Simulation summary

CaAg2Bi2(010) in Cmcm, No. 63 by r2SCAN (remark: on the Ca side of (010), N next to Ca, H to Bi and Ca) => energy barrier for NH3 dissociation from the molecularly adsorbed state (r²SCAN) 1.89 eV, E_a(NH3(g) dissociative adsorption, r2SCAN) 1.12 eV, r2SCAN saddle-point energy for NH3 dissociation 1.119 eV
Nb7Ru6B8(32-50) in P6/m, No. 175 by r2SCAN => surface formation energy 3.18 J/m2
ordered In0.5Ga0.5O in R32, No. 155 by r²SCAN+rVV10 => mass density 6.17 g cm⁻³, energy relative to competing phases 178 meV atom⁻¹, atomisation energy per atom 4.41 eV/atom
Mg16In7AlP8N32 in Cm by r²SCANh => E_form -0.91 eV/atom
RbAu(SeO4)2 in C2/m, No. 12 by optB86b-vdW => E_form -0.78 eV/atom
ScZn8Si7Sb16 in I-4, No. 82 by HSEsol => total magnetic moment per atom 0.00 μ_B/atom
Ti8NiZn3 in P4/mmm, (001) surface, no spin by r2SCAN => surface formation energy 1.76 J/m2
Y2Co3Ge5 in Ibam, No. 72 by r2SCAN => elongation of the crystal's equilibrium form 1.17, flatness of the equilibrium crystal habit 1.054, Wulff area fraction of the main facet family 29 %, Wulff-averaged surface energy 1.29 J/m2, formation energy of a 5-nanometer particle -0.365 eV/atom, sphericity Ψ of the equilibrium particle shape 0.94
ordered Ge0.125Si0.875O2 in Immm, No. 71 by r2SCAN => E_form -2.72 eV/atom
PmAg3Te3 in R-3 by r2SCAN => volume per atom 28.4 Å3/atom
MgFeV(P2O7)2 in P1, No. 1 by r²SCAN+U => theoretical E_g^dir 1.60 eV
HfZrO in P3m1, (0001) surface by r2SCAN => r2SCAN energy change on adsorption of NH3 without dissociation -0.70 eV